DFT results

PBEsol run on rhombohedral Ni3O6Te in R3, aluminum on the nickel site (AlNi) (site 3 of 3), on 1 of 12 sublattice sites (remark: doubtful: the moment doesn't fit the electron count, so bands are partly filled on this k-mesh) finished: computed HOMO-LUMO gap = 0.000 eV
r²SCAN run on tetragonal Ag2AlCu2 in I4mm, (110) surface, 8.4 Å slab finished: computed energy gap = 0.00 eV
revPBE run on BaGeScSi, film, in (010) orientation,, slab thickness of about 8 Å, indexed in the ordered cell, Ge atoms nearest the surface replaced with Pb finished: density of states within about 0.2 eV of the Fermi energy = 0.744 states/eV per atom
PBE run on monoclinic GeO8Si3 in P2/m finished: lattice parameter a = 4.291 angstrom, b = 2.747 angstrom, lattice constant c = 8.607 angstrom, ρ_calc = 4.663 g/cm^3, mean distance to the closest neighbouring atom = 1.803 angstrom, average distance between Ge and its 6 nearest neighbours = 1.888 angstrom
revPBE run on rhombohedral Li2Si in R-3m, neutral silicon vacancy (VSi), 24-atom supercell finished: density of states within about 0.4 eV of the Fermi energy = 0.264 states/eV per atom
PBE0@PBE run on hexagonal AgAsBa in P63/mmc, (11-20) surface, 9.0 Å slab finished: computed energy gap = 1.57 eV
r²SCAN run on monoclinic Mo5W in C2/m, (100) surface, 3.8 Å slab finished: density of states within about 0.2 eV of the Fermi energy = 1.092 states/eV per atom
PBE0@PBE run on SnSiO4 in Cmmm, (010) surface, 9.7 Å film finished: computed energy gap = 3.78 eV
PBE+D3(BJ) run on 1T-TaS2 in P-3m1, sheet, 4 layers finished: density of states within about 0.2 eV of the Fermi energy = 0.475 states/eV per atom
PBEsol run on tetragonal KNbO3 in P4mm finished: average high-frequency dielectric constant = 5.802, long-wavelength index of refraction (isotropic average) = 2.409 [measured: KNbO3 (Amm2): electronic permittivity = 4.5 (single crystal, at 1060 nm, square of refractive index at 1.06 um), refractive index = 2.3]
PBE run on LiIr in P-6m2, Pt substituting for Ir, 1 in 18 (remark: doubtful: it includes the strain energy of another functional's geometry) finished: energy of substitution = -0.65 eV
r²SCAN run on rhombohedral AlInO3 in R32, neutral antisite aluminum on the indium sublattice (AlIn), 40-atom supercell finished: computed largest energy gap near the Fermi level = 2.928 eV, computed HOMO-LUMO gap = 2.928 eV
SevenNet-l3i5 (machine-learned potential) run on orthorhombic CMoN2Ta2 in Amm2 finished: lowest zone-centre optic mode frequency (negative when imaginary) = 28.28 cm^-1
PBEsol run on orthorhombic HfO8Sn2Zr in Pmm2 finished: formation energy from the elements = -2.41 eV atom⁻¹
SevenNet-l3i5 (machine-learned potential) run on OSn, neutral oxygen vacancy (VO) in a sheet, 36-atom host supercell, O-rich regime finished: E_f = 3.92 eV
PET-OMAD-S (machine-learned potential) run on orthorhombic AuGe4K3 in Pmmn, (100) surface, 16.4 Å slab finished: γ_surf = 0.30 J/m^2